Compound	Symmetry	System	Functional	Remark	Result
bare Cu(111)	-	reaction RuCp2 → C10H9Ru* + H* (by C-H scission; RuCp2 = bis(cyclopentadienyl)ruthenium) at a full inhibitor layer of acetic acid (bound by AcOH → C2H3O2* + ½ H2; 6.7 per nm²), less one molecule per cell,, 1.48 nm² cell	r2SCAN+rVV10	not checked against measurements; the inhibitors move aside, over an unknown barrier	reaction energy (from the separated reactants to the adsorbed products) 1.40 eV
bare Co(0001) slab	-	surface Co atom (bonded to 9 Co, and to F of the adsorbate; 0.2 Å above the adsorbate-free surface's top heavy atom; one of 6 alike) beside reacted MoF6 (split into F5Mo (on Co) and F (on Co)), adsorption density 1.19 nm⁻²	RPBE ΔSCF on r2SCAN+rVV10 geometries	its lab check passed, but had no case like this; its calibration, in a metal, may not carry over; other products may be lower; about the mean of a spin-split line	core-level Co 2p3/2 binding energy (from the Fermi level, calibrated to one measured line) 778.06 eV
gaseous AuMe(CNMe)	-	name: methyl(methyl isocyanide)gold	ωB97M-V without VV10//ωB97X-D3(BJ)	not checked against measurements	mean static electronic polarizability 12.3 Å³
4H-SiC	-	F_C, 4H polytype, charge +2, spin 1/2, on the quasi-cubic site of C, about Cs symmetry, nucleus: Si with 4 C at 1.88 to 1.92 Å, 2.9 Å from the atom with the most spin, mean of 2 alike	HSE06	this charge is never the stable one; the isotropic part lacks core polarization	principal ²⁹Si hyperfine value (smallest in size) -15.6 MHz; principal ²⁹Si hyperfine value (middle in size) -16.0 MHz; principal ²⁹Si hyperfine value (largest in size) -18.1 MHz
surface reaction Ti(C₆H₆)(NH₂)_ads → Ti(C₆H₆)_ads + NH₂_ads at the N/Ti-terminated (100) surface of TiN	-	-	optB88-vdW//rev-vdW-DF2	this method puts whole depositions too far uphill	reaction energy (each species adsorbed separately) 1.36 eV
Ta2N	P-3m1	randomly placed O atoms on N sites, 3.0 per 100 lattice sites, or 9% of the N sites, atoms at rest, averaged over directions	PBEsol + Kubo-Greenwood	not checked against measurements; over 15% unsure, as the sampled cells differ; the extrapolation to zero broadening is over 20% unsure	residual resistivity 15.0 μΩ cm; residual resistivity per defect concentration 5.0 μΩ cm per % of sites
Au	Fm-3m	free-standing 0.47 nm diameter [111] nanowire, 7 atoms per repeat, 300 K, current along the wire	PBEsol on rescaled r2SCAN geometries	not checked against measurements	ballistic conductance 1.96 G₀; ballistic conductance per cross-sectional area 0.900 ×10¹⁵ S/m²; ratio to the bulk's ballistic conductance per area 1.05; ratio to the bulk's conductivity (at the same constant relaxation time) 0.218
a-SiO₂ (4.1 OH/nm²)	-	dichlorobis(cyclopentadienyl)hafnium adsorbed on a full inhibitor layer of acetic acid (bound by AcOH + OH* → C2H3O2* + H2O; 3.4 per nm²), less one molecule per cell,, cell footprint 1.45 nm²	transition-state theory on rev-vdW-DF2//r2SCAN+rVV10	not checked against measurements; one patch of a glass that a learned potential made; the slab has a lower form; with estimated vibrations	Arrhenius activation energy of molecular desorption (250 °C) 0.77 eV; log10 of the rate constant of molecular desorption in s⁻¹ (150 °C) 8.4; log10 of the rate constant of molecular desorption in s⁻¹ (250 °C) 10.2; log10 of the rate constant of molecular desorption in s⁻¹ (350 °C) 11.4